{"formula": "Y2Ni5Zn5", "sg": "Pmmm", "xc": "DFT (r2SCAN)", "yttrium 4d density of states at the Fermi energy per eV per yttrium atom": 0.83, "nickel 3d density of states at the Fermi energy per eV per nickel atom": 0.49, "zinc 3d density of states at the Fermi energy per eV per zinc atom": 0.017}